DFT results

MgRuO4 in P2/c, (001) surface, 7.6 Å film by HSE => VBM depth below vacuum 6.94 eV
Cs2H2Pd in Pnnm, neutral V_H defect, 30 atoms per supercell by mBEEF => total spin moment m_s of the cell 1.001 Bohr magnetons
Br6CdSbTl in P312 by r2SCAN+rVV10 => formation energy from the elements -1.04 eV per atom
CoGaGe, (110) film, about 10 Å thick (on the ordered crystal's own axes) by DFT-LDA => near-Fermi-level density of states (DOS, window half-width ≈ 0.2 eV) 0.679 states/eV per atom
niobium monosulfide in P-3m1, Mn_Nb defect, 1/18 substitution by r²SCAN (remark: doubtful: it includes the strain energy of another functional's geometry) => energy of substitution 0.35 eV
MoPt2 (100) surface in Immm, film thickness 6.9 Å by rev-vdW-DF2 => E_vac − E_F 5.16 eV
La3Co3Sb in P63/m by N12 (remark: doubtful: it includes the strain energy of another functional's geometry) => formation energy from the elements -0.38 eV per atom
HfSn3O8 in Cm, Nb substituting for Sn (site 1 of 3), 1 in 9 by GGA-PBEsol => energy of substitution -2.07 eV
famatinite-type AsCu3Se4, Ir_Cu defect (site 2 of 2), 1/12 substitution by BLYP => near-Fermi-level density of states (DOS, window half-width ≈ 0.4 eV) 0.412 states/eV per atom
Ag2AuCu5 in Cmmm by r²SCAN => volume per atom 13.8 A^3/atom
CaCuScSe3 in P21/m by r²SCAN => computed lowest direct bandgap 0.627 eV
AgBa4Zn in P4/mmm, Pd_Ag defect, 25% Pd doping by r²SCAN => unit-cell parameter a 4.123 Å, cell length c 15.23 Å, average of the 8 shortest interatomic distances from the doping site 3.422 Å, relative change in volume per atom -1.524 %
Ca5S8Y3 in R-3m, neutral N_i defect, 32 atoms per supercell by GGA-PBEsol => near-Fermi-level density of states (DOS, window half-width ≈ 0.4 eV) 0.182 states/eV per atom
ordered Sr0.25Ca0.75Cu in P3m1, Mg_Ca defect (site 3 of 3), 1/12 substitution by GGA-PBEsol => near-Fermi-level density of states (DOS, window half-width ≈ 0.4 eV) 0.605 states/eV per atom
La3MgZn4 in R-3m by PET-OMat-S (machine-learned potential) => frequency of the lowest Γ-point optical mode (negative values denote imaginary frequencies) 52.46 cm^-1
RhV7 in I4/mmm by r²SCAN => volume per atom 13.2 A^3/atom
As3Ga5NP (100) surface in Imm2, film thickness 7.6 Å by r²SCAN => surface formation energy 0.67 J/m²
BaEu2NiO5 (100) surface in Immm, film thickness 3.8 Å by MACE-MPA-0 (machine-learned potential) => surface formation energy 0.95 J/m²
Al5Co4Ni (110) surface in P4/mmm, film thickness 6.0 Å by GGA-PBEsol => surface formation energy 2.31 J/m²
LaRhGa5 in P4/mmm, Zn substituting for Ga (12-fold site), 1 in 20 by HSE => near-Fermi-level density of states (DOS, window half-width ≈ 0.4 eV) 0.262 states/eV per atom
CdPb2SeTe2 in C2/m, neutral V_Pb defect (next to 1 Se and 5 Te), vs. pure elements, 36 atoms/cell by MS-PBEl (remark: doubtful: it includes the strain energy of another functional's geometry) => defect formation enthalpy ΔH_f 1.47 eV
Ca3Ge2La in Pmc21 by PET-MAD-S 1.6 (machine-learned potential) => frequency of the lowest Γ-point optical mode (negative values denote imaginary frequencies) 59.21 cm^-1
ditantalum nitride (11-20) surface in P-31m, film thickness 7.9 Å by GGA-PBEsol => E_vac − E_F 3.92 eV
PdGeSe4 in P2/m by rVV10 => frequency of the lowest Γ-point optical mode (negative values denote imaginary frequencies) 81.16 cm^-1